Computed values

ScMn4N5(101) slab (space group C2/m); DFT-r2SCAN; electron work function: 3.65 eV
AlRuFe2Sc2(110) slab (space group Cmcm); DFT-r2SCAN; electron work function: 3.41 eV
MnFe6Co (space group R-3m), (12-38) surface; DFT-r2SCAN; electron work function: 4.07 eV
ScNi3Cu2 (space group P213), (201) surface; DFT-r2SCAN; electron work function: 4.15 eV
LuTaOs2 (space group Fm-3m), (331) surface; r2SCAN+rVV10; electron work function: 4.09 eV
D022 Ni3Nb(111) slab, no spin; DFT-r2SCAN; electron work function: 4.40 eV
Au9Ag2Cu22Pd3(001) slab (space group C2/m); DFT-r2SCAN; electron work function: 4.73 eV
Bi2Ta4P3(0001) slab (space group P63/mmc); r2SCAN+D4; electron work function: 3.85 eV
ThCo (space group I41/amd), (001) surface, no spin; r2SCAN+rVV10; electron work function: 2.75 eV
AcO(0001) slab (space group P-3m1); r2SCAN+rVV10; electron work function: 3.30 eV
Ru2HfSc(211) slab (space group Fm-3m); DFT-r2SCAN; electron work function: 3.62 eV
IrOs2MnHf4(111) slab (space group P4/mmm), no spin; DFT-r2SCAN; electron work function: 3.86 eV
PbPt2Sb(103) slab (space group Pmmn); DFT-PBEsol; electron work function: 4.41 eV
V17LuB36(0001) slab (space group P6/mmm); DFT-r2SCAN; electron work function: 3.39 eV
HfTi2Ni2 (space group C2/m), (40-3) surface, no spin; DFT-r2SCAN; electron work function: 3.41 eV
Zr4Ca3O4(01-13) slab (space group P-3m1); DFT-r2SCAN; electron work function: 2.39 eV
nickel digermanide (NiGe2) (space group Fm-3m), (331) surface plane, no spin; DFT-r2SCAN; electron work function: 4.65 eV
Sn3GaPd2(10-17) slab (space group R-3m); DFT-r2SCAN; electron work function: 4.38 eV
W2NbB(111) slab (space group Pmmn); DFT-r2SCAN; electron work function: 4.61 eV
ZnPtBa(001) slab (space group P4/nmm); DFT-r2SCAN; electron work function: 1.95 eV
Al3Ba(100) slab (space group Cmcm); DFT-r2SCAN; electron work function: 3.11 eV
NiCa2Si3(012) slab (space group Fmmm), no spin; DFT-r2SCAN; electron work function: 3.78 eV
κ-W4Hf9S(11-20) slab; DFT-r2SCAN; electron work function: 3.33 eV
Ga3Ni5Ba(001) slab (space group P4/mbm), no spin; DFT-r2SCAN; electron work function: 1.36 eV